rutile TiO2 with 1 Zn for Ti and 2 Ta for Ti in 16 formula units, lowest arrangement found, stress-free, space group Cm | r²SCAN+rVV10 (remark: not checked against measurements; the rutile cell can't hold a distortion that may lower it) | effective co-ordination number of tantalum: 6 | maximum displacement d_max of Ta from its ideal site: 0.04 angstrom | ⟨Zn–X⟩ bond length: 2.058 angstrom | minimum bond length around Zn: 2.048 angstrom | effective co-ordination number of zinc: 6 | maximum displacement d_max of Zn from its ideal site: 0.03 angstrom
orthorhombic antipolar Hf0.5Zr0.5O2 (space group No. 61, Pbca) containing barium on 6.25% and tantalum on 12.5% of its cation sites, relaxed lattice parameters and positions (zero stress), one Hf13Zr13Ta4Ba2O64 SQS, no configurational averaging | r²SCAN+rVV10 | ECN(Ta): 6.4 | mean interatomic distance from Ta to its bonded neighbors: 2.038 angstrom | ECN(Hf): 6.7 | mean interatomic distance from Hf to its bonded neighbors: 2.137 angstrom | ECN(Zr): 6.7 | mean interatomic distance from Zr to its bonded neighbors: 2.150 angstrom